Calculated properties

When a Zr atom (bonded to 7 O at 1.99 to 2.35 Å; 2.0 Å from the defect's centre; 2.4 Å into the amorphous ZrO2 from the interface) at an O vacancy (charge +2; 4.2 Å into the amorphous ZrO2 from the interface) in a stack of amorphous ZrO2 on amorphous Al2O3 is calculated with HSE06 (remark: one small model of the interface; includes a wider rearrangement of the stack; atoms move off their sites), the ground-state Zr partial charge from intrinsic atomic orbitals is 1.63 e.